Calculated properties

Q: What does r²SCAN give for the (100) Al2CaZn2 surface (space group I4/mmm, no. 139) (thickness t = 6.1 Å)?
A: The electronic DOS in a window of about ±0.2 eV centered on the Fermi energy is 0.558 states/eV per atom.

Task: estimate the optB86b-vdW result for the (110) facet of LaSb (lanthanum monoantimonide) (space group P4/mmm, no. 123) (thickness t = 8.8 Å).
Answer: specific surface energy 0.9 J/m^2

Task: estimate the GAM result for BaW4O12 (space group Im-3m).
Answer: electronic DOS in a window of about ±0.4 eV centered on the Fermi energy 0.174 states/eV per atom

Task: estimate the r2SCAN+D3(BJ)-ATM result for the (100) surface of SrMgPd (space group Pnma) (15.0 Å film) (remark: doubtful).
Answer: electronic DOS in a window of about ±0.2 eV centered on the Fermi energy 0.473 states/eV per atom

Task: estimate the r2SCAN+D3(BJ)-ATM result for a neutral Hf interstitial in Hf5Zn (space group P4/mmm) (24-atom cell, Zn-rich) (remark: doubtful: it includes the strain energy of another functional's geometry).
Answer: ΔE_f 4.2 eV

Q: What does r²SCAN give for I substituting for Se (next to 1 Ag, 2 Ga and 1 Mg) in MgAgGaSe3 (space group Cm) (16.7% I)?
A: The unit-cell parameter a is 13.72 Å, the length of lattice vector b is 4.557 Å, the c is 5.734 Å, the ⟨d_NN⟩ (dopant site, 4-fold coordination) is 2.917 Å and the change in average atomic volume is 6.754 %.

Q: What does PBEsol give for a neutral vacancy on the Ti sublattice (site 2 of 4) in Nb3Ti4 (space group P2_1/m, no. 11) (in the niobium-rich limit, using a cell of 28 atoms)?
A: The ΔE_f is 1.8 eV.

Q: What does PBEsol give for the (10-10) Ga5RhZr3 surface (space group P-62m, no. 189) (thickness t = 11.4 Å)?
A: The electronic DOS in a window of about ±0.2 eV centered on the Fermi energy is 0.322 states/eV per atom.

Q: What does HSE06 give for substitutional Fe on the Ru site in Ba3NaO6Ru (space group R-3c, no. 167) (1/4 substitution) (remark: not the ground state; doubtful: two programs disagree under PBEsol)?
A: The energy of substitution is 0.7 eV.

Q: What does Hartree-Fock give for BiCd9Mg6Se14 (space group Cm, no. 8)?
A: The max. atomic spin moment m_s is 0.350 Bohr magnetons.

Q: What does PBEsol give for AsK4P3Si2 (space group Cm, no. 8)?
A: The bulk modulus K is 26 GPa.

Task: estimate the HSE06 result for a (10-10) thin film of CuSe2 (copper diselenide) (around 10 angstroms thick, outermost selenium swapped out for sulfur).
Answer: work function Φ 5.5 eV

Q: What does PBEsol give for Ba4BiI5 (space group Immm)?
A: The CBM effective mass is 0.39 m_e.

Task: estimate the PBEsol result for substitutional Pb on the Mo site (next to 3 Mo, 1 Ti and 12 V) in Mo3TiV8 (space group P3m1, no. 156) (1/9 substitution).
Answer: energy of substitution 1.2 eV

Task: estimate the PBEsol result for the (010) AuSe5Y6 surface (space group C2/m, no. 12) (thickness t = 18.2 Å).
Answer: electronic DOS in a window of about ±0.2 eV centered on the Fermi energy 0.432 states/eV per atom

Task: estimate the MACE-MPA-0 (machine-learned potential) result for substitutional In on the Ge site (site 1 of 3) in Ge3Si2 (space group C2/c, no. 15) (1/18 substitution).
Answer: energy of substitution 0.8 eV